First-principles data

intermetallic PtAu₈Ag₆ [R3̄], Ag_Au[0] center (next to 6 Ag and 7 Au), 30-site supercell, all Δμ = 0 relative to the elemental phases by DFT-LDA (remark: doubtful: it includes the strain energy of another functional's geometry) -> formation energy E_f 0.04 eV
ThNI, Br_I center in a sheet, 12.5% Br doping by r2SCAN+rVV10 -> electron affinity (EA) 3.06 eV
intermetallic FeIr₂Ni₈ [C2/m] by HSE (remark: doubtful: it includes the strain energy of another functional's geometry) -> formation enthalpy -0.09 eV atom⁻¹
Sc₂Si₂O₇ [P2₁/c] by GGA-PBEsol -> formation enthalpy -3.27 eV atom⁻¹
(100)-oriented intermetallic Ir₃Pt surface [I4/mmm], 3.8 Å thin film by HSE -> workfunction 5.88 eV
ordered Hf₀.₂₅Zr₀.₂₅Ti₀.₅Se₂ [C2/m], sheet, 1-layer by MS-PBEl -> ionization potential (IP) 5.37 eV
intermetallic Ta₆PdPt [Pm3̄] by mBEEF -> formation enthalpy -0.35 eV atom⁻¹
lanthanum copper tin sulfide La₃CuSnS₇ [P6₃], Ag_Cu center, 1 out of 4 by r²SCAN -> substitution energy E_sub 0.44 eV
intermetallic Ba₃In₃Ga₂ [P6₃/mmc], Nᵢ[0] center, 32-site supercell, all Δμ = 0 relative to the elemental phases by optPBE-vdW (remark: doubtful: it includes the strain energy of another functional's geometry) -> formation energy E_f -0.31 eV
Cu₂AuSiS₄ [I4̄2m] by r2SCAN+SOC -> computed E_gap 0.00 eV
MoPt6Ni5 [Cmmm] by HSEsol -> density of states within about 0.4 eV of the Fermi energy 0.436 states/eV per atom, spin polarisation near the Fermi level -15.11 %, highest spin magnetic moment among all atomic sites 1.057 μ_B
Pd2NiF8 [C2/m], (100) surface, 13.4 Å film by HSE (remark: not the ground state) -> density of states within about 0.2 eV of the Fermi energy 0.072 states/eV per atom, spin polarisation near the Fermi level -9.18 %, highest spin magnetic moment among all atomic sites 1.758 μ_B